Simulation summary

[RPBE//r2SCAN+rVV10] initially clean InP(110) after adsorption of 2.7 I atoms per nm², reaction HI(g) → I(surface) + 1/2 H2(g), 1.47 nm² surface cell (remark: r2SCAN+rVV10 missed its lab check on metals; a rebuilt layer, which a real surface needn't reach): mean reaction energy (from zero up to this coverage) = -0.89 eV
[r2SCAN+rVV10//rev-vdW-DF2] NO adsorbed on Al-terminated D023-ZrAl3(110) (remark: the same calculation in rev-vdW-DF2 missed its lab check; some starts fell apart, so it may be short-lived): adsorption energy (negative if bound) = -3.19 eV, formation energy (against NH3(g), H2O(g) and H2(g)) = 1.27 eV
[r2SCAN+rVV10] antipolar o-phase of ZrO2 with space group P 2_1/b 2_1/c 2_1/a (Pbca), pinned to the (011) surface mesh of the polar phase at +2% biaxial strain, own lowest-energy film orientation (remark: not checked against measurements): shortest edge of the pseudocubic cell = 5.035 Å, middle edge of the pseudocubic cell = 5.103 Å, longest edge of the pseudocubic cell = 5.376 Å
[r2SCAN ΔSCF] In-Ga-Zn oxide (amorphous, 1:3:6 metal atomic ratio), O atom (neighbours Ga at 1.87 Å (which has 4 O), Zn at 1.99 Å (4 O), Zn at 2.02 Å (4 O), Zn at 2.26 Å (3 O); 3.45 Å from the defect) at an O vacancy (charge 0; the missing O was bonded to 4 Zn; nearest metals Zn at 1.6 Å, Zn at 1.8 Å, Zn at 1.8 Å, Zn at 2.9 Å and Zn at 3.1 Å) (remark: not checked against measurements; a learned potential made the glass): core-level O 1s binding-energy shift (relative to its element's mean in the defect-free film) = -0.02 eV
[RPBE//r2SCAN+rVV10] bare AlN(10-10) slab, etch step *AlCl + Cl2(g) → *AlCl-Cl + Cl (on 1 Al), where Cl is shared with Al (Cl2 splitting its Cl-Cl bond; once the site has reacted with 1 Cl2), 0.93 nm² surface cell (remark: not checked against measurements; a higher saddle may lie on the way; a lower path may exist; a spin crossing wasn't calculated; the saddle covers only a later part of the step): activation barrier (from the start of the path) = 0.02 eV, transition-state energy (relative to the separated reactants) = -2.00 eV
[PBEsol + Kubo-Greenwood] HfN (Fm-3m), randomly placed Ta atoms on Hf sites, 12.0 per 100 lattice sites, or 24% of the Hf sites, atoms at rest, averaged over directions: residual resistivity = 21.0 μΩ cm, residual resistivity per defect concentration = 1.7 μΩ cm per % of sites
[r2SCAN+rVV10] isolated N adatom on Pt(100): distance to the nearest Pt atom (at its lowest site) = 1.90 Å, height above the clean surface's outermost atom (at its lowest site) = 0.99 Å, Bader charge (at its lowest site) = -0.64 e, magnitude of its Hirshfeld spin moment (at its lowest site) = 0.00 μB
[RPBE//rev-vdW-DF2] reaction Co(iPr-dad)2* → Co(CH3CH(CH3)NCHCNCH(CH3)CH3)(iPr-dad)* + H* on Co/Si-terminated CoSi(100) precovered with 3.8 I per nm², 1.56 nm² cell, iPr-dad: 1,4-diisopropyl-1,4-diazabutadiene (remark: the search may have missed a lower arrangement of the layer; the reactant is unbound in this method, so this means little): activation barrier from the adsorbed reactant = 1.25 eV
[LC-ωPBE-D3(BJ)/SMD//B3LYP-D4] the aqueous reaction HF + Sn(OH)3(OSiF3) → SiF4 + Sn(OH)4, undissociated molecules at 1 mol/L in pure water, no explicit solvent (remark: checked against only a few measurements; the continuum hydrates HF too weakly): Gibbs energy of reaction at 25 °C = -6.0 kJ/mol
[r2SCAN with half a core hole] In-Ga-Zn oxide (amorphous, 3:1:1 metal atomic ratio), O atom (neighbours Ga at 1.85 Å (which has 4 O), Ga at 1.87 Å (4 O), In at 2.12 Å (5 O); 2.42 Å from the defect) at an O vacancy (charge +2; the missing O was bonded to 2 In and 1 Ga; nearest metals Ga at 2.1 Å, In at 2.2 Å, In at 2.3 Å, In at 3.2 Å and Zn at 3.3 Å), convolved with a 1 eV broadening function, energies calibrated on the observed peak of ZnO (remark: such values missed their lab check; a learned potential made the glass; includes a lasting rearrangement of the glass): onset of the O K-edge absorption (where the cross-section reaches 0.25 Mb) = 532.38 eV, centroid of the O K-edge absorption (over 528 to 548 eV) = 538.92 eV, peak energy of the O K-edge absorption (the only peak) = 536.9 eV
[HSE06 ΔSCF on r2SCAN geometries] sinoite (Si2N2O), defect pair of an Al atom occupying a Si lattice site and an O antisite on the N site, charge 0, atom: Al with 2 O at 1.69 to 1.88 Å and 2 N at 1.80 to 1.81 Å, part of the defect (remark: such values missed their lab check, which had only other elements): core-level Al 2p binding-energy shift (relative to Al on Si's site at charge -1) = 1.59 eV
[DFT-r2SCAN] near-interface H interstitial in HfSiO4/Si(001), 0.6 Å into the Si from interface 1, the upper (001) face of Si against HfSiO4, bonded to 1 O at charge +1, bonded to 2 Hf at charge -1 (remark: one site in one model; its depth differs with its charge; the same calculation in HSE06 missed its lab check): effective correlation energy U (charge 0) = -1.33 eV
[DFT-r2SCAN] 4H-SiC, defect pair of a S atom occupying a C lattice site and the N interstitial, most stable geometry for each charge state (remark: not checked against measurements): lowest principal value of the elastic dipole (positive if it expands the crystal) (charge -1, Fermi level at the valence band top) = 25.6 eV, middle principal value of the elastic dipole (positive if it expands the crystal) (charge -1, Fermi level at the valence band top) = 27.6 eV, highest principal value of the elastic dipole (positive if it expands the crystal) (charge -1, Fermi level at the valence band top) = 36.6 eV
[optB86b-vdW on r2SCAN geometries] MoP (P-6m2, No. 187), solute Ta atoms, chemical-potential range limited by precipitation of the pure elements or by vacancies forming spontaneously, without other compounds as competing phases (remark: not checked against measurements): equilibrium activation energy of diffusion as an interstitial, from its most stable site (Mo-rich) = 8.48 eV, equilibrium activation energy of diffusion as an interstitial, from its most stable site (P-rich) = 9.85 eV
[rev-vdW-DF2] Mo(111) with one Mo atom 5.2 Å below the surface replaced by Ti: height of Ti above the clean surface's top atoms = -5.19 Å, displacement of Ti from the lattice site = 0.01 Å, distance from Ti to the nearest Mo = 2.65 Å, Bader charge of Ti = 1.03 e, largest displacement of a host atom = 0.01 Å
[rev-vdW-DF2] Ru(0001) with a (2×2) O adlayer at quarter-monolayer coverage in hcp hollows, band of the skeletal bend at W bonded to five F and O (mixed with the Ru-F stretch of F bonded to Ru and W; one mode per cell) at the reacting site after the step WF6 → WF5* + F*, cell area 1.0 nm² (remark: such values missed their lab check in r2SCAN+rVV10; the product may have lower forms): harmonic wavenumber = 341 cm-1
[DFT-r2SCAN] initially bare α-Al2O3(0001), then modified (added HCl: 0.7 per nm²), recoil ejection of Cl from the surface, kick along the outward normal to the Cl atom, which has 1 Cl-Al bond to the surface and is outermost, 1.37 nm² cell at 0 K (remark: not checked against measurements): frozen-atom removal energy (to take neutral Cl far away with every atom frozen) = 5.57 eV
[rev-vdW-DF2] an adlayer of acac on Al-terminated Ni2Al3(10-11), 1.93 nm² cell, acac: acetylacetonate (remark: not checked against measurements): mean formation energy per adsorbate (0.5 per nm², against CH4(g), H2O(g) and H2(g)) = 2.09 eV, mean formation energy per adsorbate (1.0 per nm², against CH4(g), H2O(g) and H2(g)) = 2.04 eV, mean formation energy per adsorbate (1.6 per nm², against CH4(g), H2O(g) and H2(g)) = 2.05 eV, mean formation energy per adsorbate (2.1 per nm², against CH4(g), H2O(g) and H2(g)) = 2.03 eV, mean formation energy per adsorbate (2.6 per nm², against CH4(g), H2O(g) and H2(g)) = 2.29 eV, mean formation energy per adsorbate (3.1 per nm², against CH4(g), H2O(g) and H2(g)) = 2.46 eV
[PBEsol on r2SCAN geometries] Ge_Ta in a-TaC, mean across local environments, one per site (remark: not checked against measurements; a learned potential made the glass; some hops differ from the host atom's; only 2 sites gave a value; sites were chosen for an easy hop of the host's atom): binding energy to a neighbouring Ta vacancy (positive if they attract) = 0.20 eV, activation energy of the vacancy hop relative to Ta's own (barrier difference less binding) = -1.64 eV
[PBEsol on HSE06 geometries] wurtzite GaN (P63mc), Pt on Ga's site, charge -1, spin 1, about C3v symmetry, nucleus: Ga with 4 N at 1.93 to 1.95 Å, 6.38 Å from the atom with the most spin, mean of 6 alike (remark: the sign means little, as η is near 1): quadrupole coupling eQVzz/h of ⁶⁹Ga = 3.16 MHz
[ωB97M-V/C-PCM//B3LYP-D4] aqueous cleavage of the Si-O bond of Si(OH)3-OGe(OH)3 (a cluster model of SiGe's oxide) by HO2⁻ (keeping its O-O bond), 3 additional explicit H₂O, etchant at 1 mol L⁻¹, associative reaction path (remark: this method missed its lab check): Gibbs energy of the reactant complex relative to the separated reactants (25 °C) = -26.5 kJ/mol, Gibbs energy of the first transition state relative to the separated reactants (Si-O forms, 25 °C) = 2.1 kJ/mol, Gibbs energy of the intermediate relative to the separated reactants (adduct, 25 °C) = -6.3 kJ/mol, Gibbs energy of the second transition state relative to the separated reactants (Si-O breaks, 25 °C) = 27.6 kJ/mol, Gibbs energy of the product complex relative to the separated reactants (25 °C) = -12.5 kJ/mol
[r2SCAN ΔSCF on HSE06 geometries] Ge(001)–GeO2 interface, Ge atom (bonded to 4 O at 1.65 to 1.81 Å; 1.7 Å from the defect's centre; 4.2 Å into the amorphous GeO2 from the interface) at an O dangling bond (backed by one Ge) (charge -1; 5.1 Å into the amorphous GeO2 from the interface) in a stack (remark: atoms' shifts narrowly missed their lab check; one small model of the interface; includes this model's interface dipole): core-level Ge 2p binding-energy shift (relative to the mean line inside the Ge without the defect) = 0.26 eV
[rev-vdW-DF2//r2SCAN+rVV10] initially clean TiN(100) after adsorption of 11.2 I atoms per nm², 0.71 nm² surface cell (remark: a rebuilt layer, which a real surface needn't reach): work function = 5.62 eV, change in work function from the unmodified surface = 2.44 eV
[DFT-HSE06] Si(110)–SiO2 interface, O atom (bonded to 2 Si at 1.61 to 1.65 Å with an angle of 153°; 3.2 Å from the defect's centre; 0.4 Å into the amorphous SiO2 from the interface) at interstitial O (charge 0; 0.3 Å into the Si from the interface) in a stack (remark: one small model of the interface): intrinsic-atomic-orbital (IAO) charge of O (ground state) = -0.91 e